First-principles data

According to DFT (PBEsol), SrAuZn [P-6m2, No. 187] has a formation energy of -0.54 eV per atom.

According to r2SCAN meta-GGA, RbCaI3 [Pnma] has a share of the lattice thermal conductivity that is tunnelling between modes at 300 K by the Boltzmann equation in r2SCAN of 31 %, a ratio of the best direction's lattice thermal conductivity to the worst's at 300 K by the Boltzmann equation in r2SCAN of 2.73 and a share of the heat-carrying phonons' scattering that is by four-phonon collisions at 300 K by the Boltzmann equation in r2SCAN of 24 %.